- CoNiInSb (Pmma), +3% biaxial strain in the (100) plane: MACE-MPA-0 (machine-learned potential) energy relative to the unstrained cell 13.65 meV/atom, mean in-plane stress, positive in tension 4.062 GPa
- Zr$_{2}$Ni$_{4}$GaSb (P$\bar{3}$m1, trigonal), -1% uniaxial strain along [1-100]: MACE-MPA-0 (machine-learned potential) energy relative to the unstrained cell 0.906 meV/atom, uniaxial stress, positive in tension -1.904 GPa
- Ni2Ge (P4/nmm), -1% biaxial strain in the (001) plane: DFT (r2SCAN) energy relative to the unstrained cell 2.157 meV/atom, mean in-plane stress, positive in tension -2.854 GPa
- PtCu (C2, monoclinic), -3.6% biaxial strain in the (100) plane: DFT (r2SCAN) energy relative to the unstrained cell 47.50 meV/atom, mean in-plane stress, positive in tension -16.58 GPa